When a neutral tellurium monovacancy (3-fold site) in a sheet of GeBi$_{2}$Te$_{4}$ (relative to the pure elements, supercell of 28 atoms) is calculated with PET-OMat-S (machine-learned potential), the formation energy is 1.37 eV.
When a neutral germanium-on-silicon antisite defect (site 3 of 3) in ordered Ge$_{0.7}$Si$_{0.3}$ [R3m] (supercell size: 40 atoms) is calculated with GFN1-xTB (tight binding), the theoretical gap between filled and empty levels is 0.152 eV.
We ran PBE+D3(BJ) on MgZn2Cd2O5 [Cm] and found that its theoretical band gap is 0.52 eV.
We ran DFT-r2SCAN on a substitutional silicon impurity at the nitrogen site (next to 4 Sc and 2 Y) in Y$_{2}$Sc$_{3}$N$_{5}$ [Immm] (substituted fraction x = 1/15) and found that its net spin moment of the cell is 1.042 μB and its largest spin moment on one atom is 0.207 μB.